Computed values

compound  space group  system  theory  remark  result
(100) crystal plane of beta-phase ZrF₄, as a surface  -  reaction Zr* + F* + HI(g) → ZrI* + HF(g) at a top Zr atom (originally bonded to 6 F), surface area of 1.54 nm² per cell  rev-vdW-DF2//r²SCAN+rVV10  not checked against measurements  reaction energy of the ligand's uptake 0.41 eV
α-Al2O3  R-3c  W on Al's site, charge +3, no free-carrier scattering, 1e20 defects/cm³, averaged over directions  HSE06 (partly with r²SCAN force constants) + T-matrix and Boltzmann transport  the same calculation in r2SCAN missed its lab check on dopants that give free carriers; the defect's scattering is probably a little low  relative decrease in lattice thermal conductivity κL at 300 K 40 %; added lattice thermal resistivity Δ(1/κL) at 300 K 17 m K/kW